First-principles data

At the DFT-LDA level, TaTiNb4Si4 in No. 83 shows an average DOS within approximately ±0.4 eV of the Fermi level of 0.526 states/eV per atom.
According to PET-OMAD-S (machine-learned potential), RhPt in No. 129 has a V/N of 14 Å³ per atom.